Formula, Symmetry, Method, Result
TiMn2Pt8, C2/m, r2SCAN, Ti 3d PDOS at E_F (states/eV/Ti atom) 0.80; Mn 3d PDOS at E_F (states/eV/Mn atom) 0.27; Pt 5d PDOS at E_F (states/eV/Pt atom) 0.69
TaZr2S6, No. 12, r2SCAN+rVV10, C44 45.5 GPa; C55 32.3 GPa; C66 25.7 GPa; C15 6.2 GPa; C25 10.4 GPa; C35 38.7 GPa
WCuBa2O6, No. 139, r2SCAN+U, Cu-projected spin moment magnitude from a calculation with spin-orbit coupling 0.73 μ_B
K4La3BiO8, R-3m, r2SCAN shifted to the HSE06 gap + SOC, "absorption threshold for vertical transitions at α = 1 μm⁻¹ 3.90 eV; computed absorption onset relative to the band gap 0.04 eV; absorption threshold for vertical transitions at α = 10 μm⁻¹ 3.90 eV; linear absorption coefficient (direct transitions, 589 nm) 0.00 per μm; η_max of an ideal 0.5 μm thick solar cell (direct transitions only) 0.1 %"
InCo4Ti3, No. 123, r2SCAN, computed energy gap 0.00 eV
Bi2SnCd, No. 122, r2SCAN+rVV10, Bi quadrupolar coupling magnitude 521 MHz; highest pure quadrupole resonance frequency of bismuth 84.0 MHz
β-Bi2Pd, -, r2SCAN+rVV10, Fermi-level density of states 0.42 per eV per atom
WTe2, No. 12, r2SCAN+rVV10, mean atomic volume 26.4 A^3/atom
SnPd2O6, No. 12, r2SCAN+rVV10, hole effective mass at 24° from [101] 1.6 mₑ; b-axis hole effective mass 4.0 mₑ; hole effective mass at 17° from [10−1] 8.1 mₑ
AlCsS3, No. 9, r2SCAN+rVV10, Bader partial charge averaged over Cs sites 0.84 e; Bader partial charge averaged over Al sites 2.34 e; Bader partial charge averaged over S sites -1.06 e
AlRuHfSc, No. 99, r2SCAN, density of states at the Fermi level with spin-orbit coupling 0.34 per eV per atom; spin-orbit-corrected cohesive energy E_coh 5.55 eV/atom
C10H12N2O, No. 2, r2SCAN+rVV10, "n-type DOS effective mass 4.0 mₑ; electron effective density of states (Nc) at room temperature 2e+20 cm^-3; spacing of the two lowest CBs 0.05 eV; effective mass of holes 11 mₑ; m*_DOS,h 8.0 mₑ; VB effective density of states at room temperature 5.6e+20 cm^-3"